Calculated properties

HfNb5C6 (C2/m), (10-1) surface by r²SCAN => γ_surf 1.64 J/m^2
BeNi2Co3Ge3 (10-13) (P63/mmc) by r²SCAN => γ_surf 1.58 J/m^2
ZnMg2N2 (121) (Ibam) by r²SCAN (remark: may be polar) => γ_surf 1.44 J/m^2
AlCu12 (110) (Im-3) by r²SCAN => γ_surf 1.66 J/m^2